First-principles data

Calculations on the AuCu3-type Tl3Yb(111) surface (10.9 Å film) with r²SCAN yield a surface formation energy of 0.5 J/m^2.
With PET-OMat-S (machine-learned potential), we obtain for Cu8In (I4/mmm) an isotropic shear modulus μ (Hill approximation) of 39.61 GPa, a Young's modulus E in the Hill approximation of 107.6 GPa, an elastic constant C11 of 191.5 GPa, an elastic constant C12 of 75.65 GPa, an elastic constant C13 of 111.2 GPa and an elastic constant C33 of 156.9 GPa.